Calculated properties

DFT (r2SCAN) predicts that the (0001) surface of Ba4Ru3O12 (R-3m) has a surface energy γ of 0.44 J/m². DFT (r2SCAN) predicts that the (12-30) surface of β-germanium nitride (P6<sub>3</sub>/m) has a surface energy γ of 2.02 J/m². DFT (r2SCAN) predicts that the (10-12) surface of Fe<sub>3</sub>Lu<sub>2</sub>Ru (P6<sub>3</sub>/mmc) has a surface energy γ of 1.86 J/m². DFT (r2SCAN) gives the (001) surface of lithium superoxide (Pbca) a surface energy γ of 0.12 J/m². DFT (r2SCAN) gives the (001) surface of B<sub>2</sub>Mo<sub>2</sub>O<sub>9</sub> (C2) a surface energy γ of 0.14 J/m². DFT (r2SCAN) gives the (011) surface of Cs<sub>2</sub>F<sub>5</sub>La (Pnma) (remark: perhaps lowered by a distortion) a surface energy γ of 0.29 J/m². r2SCAN+rVV10 predicts that the (311) surface of AsBrTe (F-43m) has a surface energy γ of 0.28 J/m². DFT (r2SCAN) predicts that the (101) surface of O<sub>8</sub>Ti<sub>3</sub>Zn<sub>2</sub> (P-4) has a surface energy γ of 0.74 J/m². DFT (r2SCAN) predicts that the (001) surface of CuHfPt (Pnma) has a surface energy γ of 2.19 J/m². r2SCAN+rVV10 predicts that the (31-1) surface of KMoNbO<sub>6</sub> (Cc) (remark: may be polar) has a surface energy γ of 0.84 J/m². DFT-PBEsol gives the (110) surface of Sc8Ni5Ga3 (Pm-3m) (no spin) a surface energy γ of 1.37 J/m². DFT (r2SCAN) predicts that the (211) surface of Ag<sub>3</sub>BiFe<sub>4</sub>O<sub>12</sub> (Im-3) has a surface energy γ of 0.91 J/m². DFT (r2SCAN) predicts that the (100) surface of Mo<sub>8</sub>O<sub>12</sub>Sr (P4/mnc) has a surface energy γ of 1.28 J/m². DFT (r2SCAN) predicts that the (11-22) surface of YFe3Si2 (P6/mmm) has a surface energy γ of 2.19 J/m². DFT (r2SCAN) gives the (10-14) surface of Ca3P2 (R-3c) a surface energy γ of 0.80 J/m². r2SCAN+rVV10 gives the (010) surface of Cd<sub>3</sub>S<sub>2</sub>Se (Cmc2<sub>1</sub>) a surface energy γ of 0.49 J/m². DFT (r2SCAN) gives the (10-12) surface of GaMnPd (P6<sub>3</sub>/mmc) a surface energy γ of 1.31 J/m². DFT (r2SCAN) predicts that the (21-30) surface of Cs<sub>2</sub>HgPt (P-3m1) has a surface energy γ of 0.22 J/m². DFT (r2SCAN) predicts that the (11-20) surface of Be<sub>4</sub>C<sub>2</sub>NSc (R3m) has a surface energy γ of 2.21 J/m². DFT (r2SCAN) predicts that the (0001) surface of Nb<sub>4</sub>S<sub>6</sub>Te<sub>2</sub>Ti (P6<sub>3</sub>/mmc) (another cut) has a surface energy γ of 0.72 J/m². DFT (r2SCAN) gives the (30-31) surface of Al<sub>3</sub>Ni<sub>2</sub>Y (P6/mmm) (no spin) a surface energy γ of 1.70 J/m². DFT (r2SCAN) predicts that the (021) surface of BMnTc<sub>2</sub> (Cmcm) has a surface energy γ of 2.50 J/m². DFT (r2SCAN) gives the (110) surface of cubic perovskite cesium germanium iodide (remark: perhaps lowered by a distortion) a surface energy γ of 0.09 J/m². DFT (r2SCAN) gives the (100) surface of K3Na2SiP3 (Cmce) a surface energy γ of 0.34 J/m².